Formula, Space group, Theory, Nearest neighbours (Ta–Br) [Å], Nearest neighbours (In–Br) [Å]
In2TaBr6, "P-1, triclinic", r2SCAN+rVV10, 2.53, 3.17